Q: What does r2SCAN+rVV10 give for NbNiSeTe (Pmna)?
A: The mean Bader charge on nickel atoms is -0.13 e, the mean Bader charge on niobium atoms is 1.24 e, the mean Bader charge on tellurium atoms is -0.41 e and the mean Bader charge on selenium atoms is -0.71 e.

Q: What does r²SCAN give for GaO2Pt (R-3m)?
A: The real part of the dielectric function at 633 nm is 0.73 and the imaginary part of the dielectric function at 633 nm is 3.8.

Task: estimate the r2SCAN+U result for CeCl6In2Na (C2/m).
Answer: heat of formation -1.86 eV/atom

Task: estimate the r²SCAN result for KP2S6Y (P-1).
Answer: density of states effective mass for electrons 1.5 m_0, effective density of states for electrons at T = 300 K 4.6e+19 cm^-3, CB1–CB2 separation 0.35 eV, effective hole mass 1.8 m_0, hole density-of-states effective mass 2.9 m_0 and Nv at 300 K 1.2e+20 cm^-3

Q: What does r2SCAN+rVV10 give for Ag2CdS4Sn (Pc)?
A: The electron effective mass m* is 0.15 m_0.

Q: What does r²SCAN give for RbNd2CuS4 (Cmcm)?
A: The Vzz at the Rb nucleus is -1.87 ×10²¹ V/m², the EFG asymmetry parameter η at the Rb site is 0.20, the magnitude of e²qQ/h at the Rb site is 6.05 MHz, the highest Rb NQR frequency is 3.04 MHz, the Vzz at the Cu nucleus is -2.28 ×10²¹ V/m² and the EFG asymmetry parameter η at the Cu site is 0.61.

Task: estimate the r2SCAN+rVV10 result for C17H15N5O2 (P1).
Answer: C 2p electron count per atom (filled states) 2.7, VBM-referenced center of mass of the occupied C 2p partial DOS -5.56 eV, H 1s electron count per atom (filled states) 0.6, VBM-referenced center of mass of the occupied H 1s partial DOS -6.56 eV, O 2p electron count per atom (filled states) 4.3 and VBM-referenced center of mass of the occupied O 2p partial DOS -4.71 eV

Q: What does r2SCAN+U give for CrF6GeMn (Cc)?
A: The m*h,a is 24 m_0.

Q: What does r²SCAN give for CrGeKS3 (P2_1/m)?
A: The magnitude of e²qQ/h at the Cr site is 3.40 MHz, the highest Cr NQR frequency is 1.90 MHz, the Vzz at the Ge nucleus is -10.2 ×10²¹ V/m², the EFG asymmetry parameter η at the Ge site is 0.10, the magnitude of e²qQ/h at the Ge site is 48.4 MHz and the highest Ge NQR frequency is 8.05 MHz.

Q: What does r2SCAN+rVV10 give for CaZrSb2 (R-3m)?
A: The DOS(EF) is 0.20 per eV per atom.

Task: estimate the r²SCAN result for Ba2Ru2Si2C (C2/m).
Answer: elastic constant C44 32.2 GPa, elastic constant C55 31.4 GPa, elastic constant C66 38.0 GPa, elastic constant C15 -2.1 GPa, elastic constant C25 9.4 GPa and elastic constant C35 -10.0 GPa

Q: What does r²SCAN give for La4ScIn3 (I4/mmm)?
A: The magnetic moment is 0.00 μ_B/atom.

Task: estimate the r²SCAN result for CuLa2Si3 (Fmmm).
Answer: Vzz at the Cu nucleus 1.86 ×10²¹ V/m², EFG asymmetry parameter η at the Cu site 0.01, magnitude of e²qQ/h at the Cu site 9.90 MHz and highest Cu NQR frequency 4.95 MHz

Task: estimate the r²SCAN result for BiCaF6Tl (P-31c).
Answer: energy above the convex hull 118 meV atom⁻¹, cohesive energy 4.20 eV/atom, mass density 5.18 g/cc and DFT+SOC formation energy -2.806 eV/atom

Q: What does r2SCAN+rVV10 give for La4GeSbSe2 (P2/m)?
A: The elastic constant C44 is 53.1 GPa, the elastic constant C55 is 52.0 GPa, the elastic constant C66 is 39.3 GPa, the elastic constant C15 is -21.8 GPa, the elastic constant C25 is 19.2 GPa and the elastic constant C35 is 0.1 GPa.

Task: estimate the r²SCAN result for Al3Au4Zr2 (Cmce).
Answer: mean Bader charge on zirconium atoms 1.60 e, mean Bader charge on gold atoms -2.12 e and mean Bader charge on aluminum atoms 1.77 e